DFT results

Bi12CoO20 (space group I23)
functional: r2SCAN+U
mean net atomic charge of Bi from Bader analysis: 1.89 e
mean net atomic charge of Co from Bader analysis: 1.71 e
mean net atomic charge of O from Bader analysis: -1.22 e

InSnSb (space group #160)
functional: r2SCAN+rVV10
mean net atomic charge of In from Bader analysis: 0.31 e
mean net atomic charge of Sn from Bader analysis: 0.19 e
mean net atomic charge of Sb from Bader analysis: -0.50 e

Sc2MgHf2 (space group #164)
functional: r²SCAN
mean net atomic charge of Sc from Bader analysis: 0.86 e
mean net atomic charge of Mg from Bader analysis: -0.55 e
mean net atomic charge of Hf from Bader analysis: -0.53 e

BaLaCoO4 (space group #19)
functional: r2SCAN+U
mean net atomic charge of Ba from Bader analysis: 1.56 e
mean net atomic charge of La from Bader analysis: 2.14 e
mean net atomic charge of Co from Bader analysis: 1.55 e
mean net atomic charge of O from Bader analysis: -1.31 e

TiAu4 (space group #87)
functional: r²SCAN
mean net atomic charge of Ti from Bader analysis: 1.59 e
mean net atomic charge of Au from Bader analysis: -0.40 e

C4H14N2O7S2Zn (space group P-1)
functional: r2SCAN+rVV10
mean net atomic charge of N from Bader analysis: -1.13 e
mean net atomic charge of H from Bader analysis: 0.29 e
mean net atomic charge of Zn from Bader analysis: 1.37 e
mean net atomic charge of C from Bader analysis: 0.28 e
mean net atomic charge of O from Bader analysis: -1.36 e
mean net atomic charge of S from Bader analysis: 2.60 e

SrMgSn(PO4)2 (space group #2)
functional: r²SCAN
mean net atomic charge of Sr from Bader analysis: 1.72 e
mean net atomic charge of Mg from Bader analysis: 1.77 e
mean net atomic charge of Sn from Bader analysis: 1.45 e
mean net atomic charge of P from Bader analysis: 3.87 e
mean net atomic charge of O from Bader analysis: -1.59 e

Ni14RhGa (space group #38)
functional: r²SCAN
mean net atomic charge of Ni from Bader analysis: 0.00 e
mean net atomic charge of Rh from Bader analysis: -0.45 e
mean net atomic charge of Ga from Bader analysis: 0.49 e

LaYH2Cl4 (space group #187)
functional: r2SCAN+rVV10
mean net atomic charge of La from Bader analysis: 1.96 e
mean net atomic charge of Y from Bader analysis: 2.11 e
mean net atomic charge of H from Bader analysis: -0.61 e
mean net atomic charge of Cl from Bader analysis: -0.72 e

tantalum dioxyfluoride (TaO2F) (space group #9)
functional: r²SCAN
mean net atomic charge of Ta from Bader analysis: 3.12 e
mean net atomic charge of O from Bader analysis: -1.18 e
mean net atomic charge of F from Bader analysis: -0.77 e

MnRh3Ga4 (space group #123)
functional: r²SCAN
mean net atomic charge of Mn from Bader analysis: 0.30 e
mean net atomic charge of Rh from Bader analysis: -0.68 e
mean net atomic charge of Ga from Bader analysis: 0.44 e

Ti4ZnAlO2 (space group #187)
functional: r²SCAN
mean net atomic charge of Ti from Bader analysis: 1.15 e
mean net atomic charge of Zn from Bader analysis: -0.89 e
mean net atomic charge of Al from Bader analysis: -0.77 e
mean net atomic charge of O from Bader analysis: -1.47 e

C10H8N2O3S (space group #2)
functional: r2SCAN+rVV10
mean net atomic charge of C from Bader analysis: 0.21 e
mean net atomic charge of H from Bader analysis: 0.17 e
mean net atomic charge of O from Bader analysis: -1.41 e
mean net atomic charge of N from Bader analysis: -1.32 e
mean net atomic charge of S from Bader analysis: 3.45 e

V3Mn2Ru (space group #123)
functional: r²SCAN
mean net atomic charge of V from Bader analysis: 0.76 e
mean net atomic charge of Mn from Bader analysis: -0.52 e
mean net atomic charge of Ru from Bader analysis: -1.24 e

LiCe4Ge4 (space group #62)
functional: r²SCAN
mean net atomic charge of Li from Bader analysis: 0.86 e
mean net atomic charge of Ce from Bader analysis: 1.35 e
mean net atomic charge of Ge from Bader analysis: -1.57 e

Zr2CrFe3 (space group #194)
functional: r²SCAN
mean net atomic charge of Zr from Bader analysis: 1.24 e
mean net atomic charge of Cr from Bader analysis: -0.16 e
mean net atomic charge of Fe from Bader analysis: -0.78 e

Ti5VMn4 (space group P4/mmm)
functional: r²SCAN
mean net atomic charge of Ti from Bader analysis: 0.99 e
mean net atomic charge of V from Bader analysis: -0.60 e
mean net atomic charge of Mn from Bader analysis: -1.08 e

BaBi(SeO3)2Cl (space group #36)
functional: r²SCAN
mean net atomic charge of Ba from Bader analysis: 1.67 e
mean net atomic charge of Bi from Bader analysis: 2.05 e
mean net atomic charge of Se from Bader analysis: 2.05 e
mean net atomic charge of Cl from Bader analysis: -0.78 e
mean net atomic charge of O from Bader analysis: -1.17 e

Hg2SnS (space group #11)
functional: r2SCAN+rVV10
mean net atomic charge of Hg from Bader analysis: 0.00 e
mean net atomic charge of Sn from Bader analysis: 1.02 e
mean net atomic charge of S from Bader analysis: -1.02 e

Ni2PtSi (space group #123)
functional: r²SCAN
mean net atomic charge of Ni from Bader analysis: 0.10 e
mean net atomic charge of Pt from Bader analysis: -1.00 e
mean net atomic charge of Si from Bader analysis: 0.79 e

La8FeSn2 (space group #12)
functional: r²SCAN
mean net atomic charge of La from Bader analysis: 0.68 e
mean net atomic charge of Fe from Bader analysis: -1.66 e
mean net atomic charge of Sn from Bader analysis: -1.90 e

ScAgAuAl (space group #216)
functional: r²SCAN
mean net atomic charge of Sc from Bader analysis: 1.60 e
mean net atomic charge of Ag from Bader analysis: -0.85 e
mean net atomic charge of Au from Bader analysis: -1.84 e
mean net atomic charge of Al from Bader analysis: 1.08 e

Sr3Pd2Au2Si4 (space group #71)
functional: r²SCAN
mean net atomic charge of Sr from Bader analysis: 1.42 e
mean net atomic charge of Pd from Bader analysis: -0.81 e
mean net atomic charge of Au from Bader analysis: -1.25 e
mean net atomic charge of Si from Bader analysis: -0.03 e

ZrTiC (space group #12)
functional: r²SCAN
mean net atomic charge of Zr from Bader analysis: 1.18 e
mean net atomic charge of Ti from Bader analysis: 1.08 e
mean net atomic charge of C from Bader analysis: -2.26 e

Sc4Pd2PtAu (space group #166)
functional: r²SCAN
mean net atomic charge of Sc from Bader analysis: 1.64 e
mean net atomic charge of Pd from Bader analysis: -1.40 e
mean net atomic charge of Pt from Bader analysis: -2.04 e
mean net atomic charge of Au from Bader analysis: -1.73 e

CsAgIrF6 (space group #5)
functional: r²SCAN
mean net atomic charge of Cs from Bader analysis: 0.96 e
mean net atomic charge of Ag from Bader analysis: 0.81 e
mean net atomic charge of Ir from Bader analysis: 2.15 e
mean net atomic charge of F from Bader analysis: -0.65 e

YScIr (space group C2/m)
functional: r²SCAN
mean net atomic charge of Y from Bader analysis: 1.56 e
mean net atomic charge of Sc from Bader analysis: 1.42 e
mean net atomic charge of Ir from Bader analysis: -2.97 e

CaZrZn (space group I4/mmm)
functional: r²SCAN
mean net atomic charge of Ca from Bader analysis: 0.92 e
mean net atomic charge of Zr from Bader analysis: 0.76 e
mean net atomic charge of Zn from Bader analysis: -1.60 e

ThNi2Al3 (space group #191)
functional: r²SCAN
mean net atomic charge of Th from Bader analysis: 1.60 e
mean net atomic charge of Ni from Bader analysis: -1.93 e
mean net atomic charge of Al from Bader analysis: 0.75 e

BaAlPaO5 (space group #15)
functional: r²SCAN
mean net atomic charge of Ba from Bader analysis: 1.62 e
mean net atomic charge of Al from Bader analysis: 2.55 e
mean net atomic charge of Pa from Bader analysis: 2.99 e
mean net atomic charge of O from Bader analysis: -1.43 e

PrRe2 (space group P63/mmc)
functional: r²SCAN
mean net atomic charge of Pr from Bader analysis: 1.37 e
mean net atomic charge of Re from Bader analysis: -0.68 e

MgCdSeS (space group P3m1)
functional: r2SCAN+rVV10
mean net atomic charge of Mg from Bader analysis: 1.66 e
mean net atomic charge of Cd from Bader analysis: 0.92 e
mean net atomic charge of Se from Bader analysis: -1.44 e
mean net atomic charge of S from Bader analysis: -1.13 e